## Ge2Hf2NbTa (Immm), (001)-oriented surface, 14.7 Å thin film
DFT-PBEsol results
work function φ: 3.31 eV

## Mo3NbTi2 (C2)
DFT-HSE06 results
DOS near EF (about ±0.4 eV): 0.651 states/eV per atom

## rock-salt scandium monoselenide (Fm-3m), Lu substituting for Sc, 1-in-16 replacement
rev-vdW-DF2 results
DOS near EF (about ±0.4 eV): 0.644 states/eV per atom

## Al7Ga2W2, (010)-oriented film, ~12 Å thick, indexed on the ordered crystal's axes
LDA (VWN) results
DOS near EF (about ±0.2 eV): 0.528 states/eV per atom

## LaIrSb (P-62m)
DFT-PBEsol results
frequency of the lowest Γ-point optical mode (negative values denote imaginary frequencies): 59.62 cm⁻¹

## Mn2Ga2Ge (P-3m1), (10-10) surface, 7.1 Å film
DFT-r2SCAN results
remark: doubtful
surface energy per unit area: 1.15 J m⁻²

## CdS2TeZn2 (Imm2)
DFT-r2SCAN results
length of lattice vector a: 4.048 Å
b: 12.45 Å
lattice constant c: 5.724 Å

## Al8C3N4 (R-3m), Mn substituting for Al (next to 1 C and 3 N), 1-in-24 replacement
PET-OMat-S (machine-learned potential) results
substitution energy: 2.43 eV

## Co3Ga4 (R-3m), (0001)-oriented surface, 12.8 Å thin film
DFT-PBEsol results
work function φ: 4.73 eV

## Br6PbRbTl (P312), (11-20)-oriented surface, 11.3 Å thin film
PET-OMAD-S (machine-learned potential) results
surface energy per unit area: 0.09 J m⁻²

## Ti2NbIn (Cmcm), (001) surface, 9.4 Å film
DFT-HSE06 results
remark: doubtful: it includes the strain energy of another functional's geometry
surface energy per unit area: 1.98 J m⁻²

## ordered In0.25Ga0.75As (P3m1)
DFT-r2SCAN results
length of lattice vector a: 4.070 Å
lattice constant c: 13.47 Å